## Zn3Se2Te (Imm2), point defect I_{Se}, 1 in every 10 substituted
MS1 results
remark: doubtful: it includes the strain energy of another functional's geometry
substitution energy: 2.1 eV

## C54 RuAl2, point defect Pb_{Al}, 1 in every 32 substituted
r²SCAN+SOC results
remark: doubtful: it includes the strain energy of another functional's geometry
substitution energy: 3.6 eV

## CuGa2AsSe2 (I-4m2), point defect Br_{Se}, 1 in every 10 substituted
r²SCAN results
substitution energy: 1.1 eV

## L12 TaCo3, point defect Re_{Ta}, 1 in every 8 substituted
GGA-PBEsol results
substitution energy: 0.8 eV

## Ta5GaSi2 (Fmmm), point defect Cd_{Ga}, 1 in every 4 substituted
N12 results
remark: doubtful: it includes the strain energy of another functional's geometry
substitution energy: 2.4 eV

## Al2SiO5 (Pnnm), point defect Sb_{Si}, 1 in every 4 substituted
r²SCAN results
substitution energy: 7.5 eV

## A15 Nb3Al (Pm-3n), Sc substituting for Nb, 1 in 24
r²SCAN results
substitution energy: 0.1 eV

## La2RhPt3Si4 (C222), point defect Sr_{La}, 1 in every 6 substituted
MACE-MPA-0 (machine-learned potential) results
substitution energy: 1.1 eV

## Sr2Cu3Ga4Ge (P-4m2), point defect Al_{Ge}, 1 in every 4 substituted
GGA-PBEsol results
substitution energy: -0.1 eV

## Hf8Si (I4/mmm), point defect Ti_{Hf} (next to 10 Hf and 2 Si), 1 in every 24 substituted
MACE-MPA-0 (machine-learned potential) results
substitution energy: 0.0 eV

## 2H-SiC, point defect Se_{C}, 1 in every 36 substituted
SevenNet-0 (machine-learned potential) results
substitution energy: 2.0 eV

## FrY2F7 (Cmmm), point defect S_{F} (site 2 of 3), 1 in every 21 substituted
HSE results
substitution energy: 5.8 eV

## tetragonal zircon BiVO4, point defect Ca_{Bi}, 1 in every 6 substituted
r²SCAN results
substitution energy: -2.9 eV

## NiSi2 (Fm-3m), point defect Ti_{Si}, 1 in every 16 substituted
GGA-PBEsol results
substitution energy: -0.3 eV

## Ba2TiSnO6 (Amm2), point defect Sr_{Ba}, 1 in every 6 substituted
r²SCAN+rVV10 results
substitution energy: 0.1 eV

## CuMn2Ge2 (P2/c), point defect Ga_{Ge} (6-fold site), 1 in every 12 substituted
r²SCAN results
remark: doubtful
substitution energy: -0.1 eV